{"formula": "Sn8CuAu", "sg": "C222, #21", "xc": "PET-MAD-S 1.6 (machine-learned potential)", "ΔEf [eV per atom]": 0.09}
{"formula": "Fe2BaPAs", "sg": "I4mm, #107", "xc": "SevenNet-0 (machine-learned potential)", "ΔEf [eV per atom]": -0.75}
{"formula": "wolframite-type manganese(II) molybdate", "xc": "PBE", "remark": "not the ground state", "ΔEf [eV per atom]": -1.84, "experiment": "MnMoO4 (C2/m): formation enthalpy = -1192 kJ/mol, or -2.059 eV/atom (298 K)"}
{"formula": "YNbV5Sn6", "sg": "Cmm2", "xc": "r2SCAN", "ΔEf [eV per atom]": -0.27}
{"formula": "TaZrC2", "sg": "P4/mmm, #123", "xc": "PBEsol", "remark": "doubtful: it includes the strain energy of another functional's geometry", "ΔEf [eV per atom]": -0.80}
{"formula": "NiCoBaAs2", "sg": "I-4m2, #119", "xc": "PET-OMat-S (machine-learned potential)", "ΔEf [eV per atom]": -0.62}
{"formula": "InZnScO4", "sg": "R3m, #160", "xc": "PBEsol", "ΔEf [eV per atom]": -2.26}
{"formula": "ordered Ge0.5Si0.5O2", "sg": "P21/c, #14", "xc": "PBEsol", "remark": "doubtful: it includes the strain energy of another functional's geometry", "ΔEf [eV per atom]": -2.22}
{"formula": "BeZn2F6", "sg": "C222", "xc": "PBEsol", "ΔEf [eV per atom]": -2.52}
{"formula": "ordered W0.5Mo0.5N", "sg": "P3m1, #156", "xc": "LDA", "ΔEf [eV per atom]": -0.44}
{"formula": "SnO2", "sg": "P63/mmc", "xc": "PBEsol", "ΔEf [eV per atom]": -1.24, "experiment": "SnO2 (tetragonal, P42/mnm): formation enthalpy = -577.6 kJ/mol, or -1.995 eV/atom (298.15 K)"}
{"formula": "TaAg2SbO6", "sg": "R-3, #148", "xc": "PBEsol", "remark": "doubtful: it includes the strain energy of another functional's geometry", "ΔEf [eV per atom]": -1.48}